Ag12Ga3Sn (P4/mmm, tetragonal) was studied in PET-OMat-S (machine-learned potential), where its G_VRH equals 15.24 GPa, its aggregate Young's modulus Y (VRH) equals 42.92 GPa, its second-order elastic constant C11 equals 93.05 GPa, its second-order elastic constant C12 equals 64.64 GPa, its second-order elastic constant C13 equals 75.14 GPa and its second-order elastic constant C33 equals 83.40 GPa.